Formula	Symmetry	Case	Functional	Result
As2Cd2Mg	I4_1/acd, no. 142	temperature: 300	r²SCAN+rVV10	r2SCAN-BTE phonon thermal conductivity at 300 K, maximised over all directions 0.83 W m⁻¹ K⁻¹; κL (avg., isotopically pure, 300 K, r2SCAN-BTE) 0.83 W m⁻¹ K⁻¹; four-phonon scattering rate of heat-carrying phonons normalized to their total rate at 300 K (Boltzmann equation, r2SCAN functional) 13.4 %; MFP below which phonons contribute 50% of κ_lat at 300 K (r²SCAN, BTE) 66.2 nm; κL along a at 300 K (BTE, r2SCAN) 0.83 W m⁻¹ K⁻¹; lattice thermal conductivity along the b axis at 300 K (BTE, r2SCAN) 0.83 W m⁻¹ K⁻¹
Ba3Sn6ThTl2	P-3m1, no. 164	-	vdW-DF-cx	formation enthalpy -0.51 eV/atom